First-principles data

KPr3Se4 (P63/mmc) by r²SCAN+rVV10 => V/N 28.9 Å³ per atom
Ba3SrO4 (Pm-3m) by hybrid DFT (HSE06) => calculated smallest valence-to-conduction band separation at the same k-point 3.45 eV, calculated Eg (with SOC) 3.34 eV, mass density 5.78 g/cc, decomposition energy ΔEd (compound minus competing phases) 34 meV atom⁻¹